Computed values

formula & symmetry & case & theory & remark & result \\
\hline
aqueous cleavage of the Si-F bond of SiF3-F by HO2⁻ (keeping its O-O bond) & - & 3 additional explicit water molecules, 1 M etchant, associative pathway, not the lowest path found & r²SCAN-D4/SMD//B3LYP-D4 & this method missed its lab check; rough, as a constrained structure stands in for a saddle & largest free energy barrier at 25 °C measured from the reactants or any preceding minimum 61.6 kJ mol⁻¹ \\
Lu,Nb-codoped polar orthorhombic Hf0.5Zr0.5O2 (Pca2₁) with 12.5% Lu and 12.5% Nb on the cation sites & - & zero stress, single Hf12Zr12Lu4Nb4O64 SQS cell, homogeneous polarization switching with polar and spacer layers interchanged & PBEsol & not checked against measurements & E_reversed − E_initial (dopants fixed in place) -4.6 meV per formula unit; spontaneous polarization Ps (half the switched charge along c) 54.3 μC/cm2 \\
B-doped silica glass with B/Si = 4/15 (simulated as Si30B8O72) & - & reaction Si-O + HF → Si-F + H-O of one molecule with one Si-O bond, at the TS for cleavage of one typical Si–O bond (length 1.63 Å, Si–O–Si angle 124°, Si center bound to 4 O, departing O to 2 Si) & r²SCAN+rVV10 & the glass is a bond-switching model; the highest of 2 saddles & partial charge of the attacked silicon from Bader analysis 3.26 e; Bader charge on the leaving O atom -1.55 e; partial charge (Bader) on the molecule's F -0.80 e; net Bader charge on the transferring H 0.68 e \\
hydrogen-terminated silicon (111) with one Si-H bond per top-layer atom & - & etch step (*Si)GeH2(OH) + H2O(g) → *SiH + GeH2(OH)2(g) (H2O breaking the last Ge-Si back bond), cell area 1.15 nm² & r²SCAN+rVV10 & the reference surface relaxed to a lower form; so low a frequency is only rough & lower limit on the imaginary-mode frequency νi at the saddle point 135 cm-1 \\
gas-phase dissociative electron attachment e⁻ + Cu(acac)(PF3) → Cu(acac)⁻ + PF3 & - & acac: acetylacetonato & B2GP-PLYP-D3(BJ)//ωB97X-D3(BJ) & not checked against measurements & thermodynamic threshold (T = 0 K) 1.32 eV \\
amorphous In-Zn oxide (In:Zn = 2:1) & - & interstitial H (charge 0; with a neutral H atom or a hole on O) & r²SCAN & not checked against measurements; a learned potential made the glass; such forms are almost never the stable ones; most sites ionize in HSE06 & square root of the second central moment of the full In, Ga and H EPR hyperfine pattern (mean over 4 sites) 21.0 mT; lowest root-mean-square width of the overall ESR hyperfine envelope from In, Ga and H nuclei among 4 sites 16.9 mT; greatest overall electron spin resonance rms line width due to In, Ga and H hyperfine structure among 4 sites 28.3 mT; site-to-site variability (1σ) of the overall EPR envelope width, taken as a standard deviation, from In, Ga and H hyperfine structure (4 sites) 5.1 mT \\
methylated amorphous SiO2 (a model of SiOCH), with 2.8 Si-CH3 and 1.4 OH per nm², carrying the product of O-H* + RuCp2 → O-Ru(C5H5)* + CpH & - & H2 adsorbed, A = 1.45 nm², P = 10 Pa & transition-state theory on HSE06-D3(BJ)//r²SCAN+rVV10 & not checked against measurements; one patch of a glass that a learned potential made; the slab may have a lower form & log10 θeq of the intact molecule at 250 °C, neglecting reactions -6.2 \\
the gas-phase reaction TiCl4(C2H4) → TiCl4 + C2H4 & - & - & ωB97M(2)//PBE0-D3(BJ) & not checked against measurements; a ligand is only loosely held & BDE_298 5.2 kJ mol⁻¹ \\
electron-induced heterolytic cleavage WO2H2 → WO2H⁺ + H⁻ in the gas phase & - & - & PBE0-D3(BJ)//ωB97X-D3(BJ) & not checked against measurements & thermodynamic threshold (T = 0 K) 11.78 eV \\
NH3 adsorbed on zinc-blende ZnS(110), with one H2S for each top Zn, a third of them split into SH and H & - & coverage 0.82 per nm², intact & HSE06-D3//r²SCAN+rVV10 & not checked against measurements; the surface is metastable, as it has a lower form; at best metastable, as a reacted form is lower in r2SCAN+rVV10 & binding energy to the surface (negative if bound) -0.48 eV \\
gas-phase silylation Ni(acac)2 + SiH4 → Ni(SiH3)(acac) + Hacac & - & Hacac: acetylacetone (enol), acac: acetylacetonate & transition-state theory with Eckart tunneling on ωB97M-V//ωB97X-D3(BJ) (ωB97X-V for some structures) & not checked against measurements; a ground state's spin is unsure & log10 rate constant (cm3 molecule-1 s-1, 100 °C, high-P limit) -33.4; log10 rate constant (cm3 molecule-1 s-1, 200 °C, high-P limit) -29.1; log10 rate constant (cm3 molecule-1 s-1, 300 °C, high-P limit) -26.2; log10 rate constant (cm3 molecule-1 s-1, 400 °C, high-P limit) -24.2 \\
a 4-atom Au cluster on bare MgO(100) & - & unreacted with the surface & r²SCAN+rVV10 & this method missed its lab check; the flat form isn't level & energy of the heaped or upright form less the flat-lying form -0.59 eV \\
aqueous cleavage of the Si-O bond of SiF2-O in the ring SiF2O(SiH2O) (a cluster model of strained SiO2) by F⁻ & - & plus 3 explicit H2O, etchant conc. 1 M, proceeding associatively & ωB97M-V/SMD//B3LYP-D4 & this method missed its lab check; rough, as its top isn't a saddle & largest free energy barrier at 25 °C measured from the reactants or any preceding minimum 38.9 kJ mol⁻¹; log10(k_Eyring/s⁻¹) per bond at 25 °C with 1 mol/L etchant 6.0 \\
gaseous NbCl4(SMe)⁺ & - & doublet, cation of: tetrachloro(methanethiolato)niobium & ωB97X-D3(BJ) & - & largest Cl–Nb–S bond angle 178 deg \\
asymmetric 61.9° grain boundary (1 -5 5)/(-7 -1 1) (Σ17) in bcc W & - & - & r²SCAN & not checked against measurements; a lower structure may exist & EGB 2.61 J/m2 \\
two-atom system of uncharged Fe and Pb in free space & - & lowest-energy state found, zero impact parameter, as a function of c.m. collision energy & scalar-relativistic PBE0 & not checked against measurements; lacks spin-orbit coupling, which matters here & classical turning point at 1 eV 1.994 angstrom; classical turning point at 3 eV 1.882 angstrom; classical turning point at 10 eV 1.676 angstrom; classical turning point at 30 eV 1.436 angstrom; classical turning point at 100 eV 1.152 angstrom \\
the reaction cyclo[CCCH(O)CHCH]* + O* → cyclo[CCCCH(O)CH]* + OH* on Ru(10-15) & - & - & optB88-vdW//rev-vdW-DF2 & not checked against measurements & energy change of the surface reaction, each species adsorbed on its own 0.51 eV \\
reaction SiH2I2* → SiHI2* + H* on Si-terminated CoSi2(111) precovered with 4.0 (Cp) per nm² & - & supercell area of 1.49 nm² & rev-vdW-DF2 & - & Si-H separation at the saddle point for the dissociating bond 1.97 angstrom; transition-state imaginary-mode wavenumber with immobile slab atoms, sign dropped 544 cm-1; net atomic Bader charges summed over the adsorbate in the transition state -0.39 e; zero-point energy correction to the forward activation energy -0.15 eV \\
SiO2/4H-SiC(11-20) interface & - & C atom (bonded to 1 C at 1.31 Å and 2 Si at 1.83 to 1.84 Å; bonded to the added C; 6.4 Å into the 4H-SiC from the interface) at interstitial C (charge +1; spin moment 1 μB; 7.3 Å into the 4H-SiC from the interface) in a stack & HSE06 & one small model of the interface & IAO atomic charge of carbon in the electronic ground state -0.42 e \\
amorphous Ga-Zn-O with Ga:Zn = 1:5 & - & Zn atom (neighbours O at 1.88, 1.93 and 1.98 Å; H at 1.59 Å; nearest metal Ga at 2.97 Å; 1.59 Å from the defect) at interstitial H (charge 0; as H on metal; nearest metals Zn at 1.6 Å, Zn at 1.7 Å, Zn at 2.6 Å, Zn at 2.7 Å and Ga at 3.3 Å) & r²SCAN & a learned potential made the glass; the structure isn't a minimum in HSE06; this form is never the stable one in HSE06 & Ns↑ − Ns↓ in the atom's PAW sphere 0.003 electrons; np↑ − np↓ within the atomic PAW sphere 0.013 electrons; l = 2 spin population in the atom's PAW augmentation sphere 0.069 electrons \\
gas-phase reaction [ZnCl(OEt)]2 → 2 ZnCl(OEt) & - & - & ωB97M-V//PBE0-D3(BJ) & not checked against measurements & dissociation enthalpy ΔH at 298 K 188.4 kJ mol⁻¹; ΔG (298 K, 1 bar) 132 kJ mol⁻¹; ΔG (500 K, 1 bar) 91 kJ mol⁻¹; ΔG (700 K, 1 bar) 50 kJ mol⁻¹ \\
MoO(OH)Br2* + H* → MoOBr2* + H2O* step on the (321) surface of Mo & - & - & harmonic transition-state theory on rev-vdW-DF2 & this method missed its lab check on barriers; only an estimate, as no saddle converged; further bonds break past the saddle & base-10 logarithm of the per-site forward rate constant in s⁻¹ at 200 °C and unit coverages -0.2; base-10 logarithm of the per-site forward rate constant in s⁻¹ at 300 °C and unit coverages 2.4; base-10 logarithm of the per-site forward rate constant in s⁻¹ at 400 °C and unit coverages 4.2 \\
two-atom system of uncharged Na and Hf in free space & - & lowest electronic state found, relative to the separated-atom limit & scalar-relativistic r²SCAN & not checked against measurements & interatomic potential at 0.25 Å 7565.0 eV; interatomic potential at 0.3 Å 4844.7 eV; interatomic potential at 0.35 Å 3206.8 eV; interatomic potential at 0.4 Å 2212.0 eV; interatomic potential at 0.45 Å 1576.7 eV; interatomic potential at 0.5 Å 1146.9 eV \\
SiO2/Si3N4 stack & - & N atom (bonded to 2 Si at 1.62 to 1.65 Å with an angle of 140°; 3.2 Å from the defect's centre; 2.5 Å into the amorphous Si3N4 from the interface) at a Si dangling bond (backed by two N and one O) (charge -1; 0.2 Å into the amorphous Si3N4 from the interface) in a stack & HSE06 ΔSCF & atoms' shifts narrowly missed their lab check; one small model of the interface & N 1s CLS vs. mean BE inside defect-free a-Si3N4 -2.38 eV \\
prereaction complex for gas-phase formation of Al(CH3O)F2 and HF from AlF3 and CH3OH by protonolysis & - & total electron spin 0 & r²SCAN-D4//ωB97X-D3(BJ) & not checked against measurements & H_rel (298 K, separated reactants as zero) -143.6 kJ mol⁻¹ \\
the gas-phase reaction TiI(NMe2)3 → TiI(NMe2)2 + NMe2 & - & - & a collision-limit estimate on ωB97M-V//PBE0-D3(BJ) & not checked against measurements; unsure, as CCSD(T) disagrees & maximum possible log10 k∞ at 200 °C, k∞ in s⁻¹ -14.0; maximum possible log10 k∞ at 300 °C, k∞ in s⁻¹ -7.9; maximum possible log10 k∞ at 400 °C, k∞ in s⁻¹ -3.7 \\
Sc vacancy on Al-terminated L12 Al3Sc(110) & - & bulk-truncated surface, most stable termination & r²SCAN & not checked against measurements; a lower path may exist & hop-rate prefactor along [001] (Vineyard, harmonic approximation) 490 THz; magnitude of the imaginary frequency at the saddle point, along [001] 1.7 THz \\
α-NbO2 & - & As substituting for O (As(O)), Wyckoff position 16f, coordinated by 3 Nb at 2.08 Å on average & DD-RSH-CAM & this charge state isn't settled & nearest-neighbour As–Nb distance, charge state +1 2.44 angstrom; displacement of As from the lattice site in charge state +1 0.61 angstrom; nearest-neighbour As–Nb distance, charge state -1 2.49 angstrom; displacement of As from the lattice site in charge state -1 0.64 angstrom \\
Al-Ti compound Al2Ti & Cmmm, No. 65 & Ti_Al–V_Al defect complex, in the setting with a < b & PBEsol + transition-state theory with r²SCAN vibrations & the same calculation in r2SCAN missed its lab check on diffusion in compounds & base-10 logarithm of the a-axis defect diffusivity in cm²/s at 300 °C -13.1 \\
chlorine-terminated m-HfO2(-111) with a Cl surface density of 9.2 nm⁻² & - & reaction Hf* + 4 Cl* + Hhfac(g) → Hf vacancy + HfCl3(hfac)(g) + HCl(g) at a top Hf atom (originally bonded to 4 O and 3 Cl), 1.31 nm² supercell & RPBE//r²SCAN+rVV10 & r2SCAN+rVV10 missed its lab check on which materials etch; includes the strain of a crowded layer; may include a rearrangement of the surface & overall reaction energy per removed atom -2.33 eV \\
polar o-HfO2 with 18.8% of the cations replaced by Nd and 4.69% of the O sites left vacant as compensation & - & at zero stress, single quasirandom Hf26Nd6O61 supercell without domain walls, tensor axes: 1 long axis, 3 along P (P = 0 in fluorite) & r²SCAN+rVV10 & the polar phase is strongly distorted & electronic (clamped-ion) part of the piezoelectric coefficient e33 0.40 C/m²; ionic contribution to the piezoelectric coefficient e33 -1.21 C/m²; elastic constant C33 without internal-strain relaxation 414 GPa \\
3C-SiC & F-43m, No. 216 & interstitial Ti atom (Ti(i)), q = +4 & HSE06 & from a small supercell, whose images affect the defect strongly & on-site IFC of Ti (isotropic) 45.4 eV/Å² \\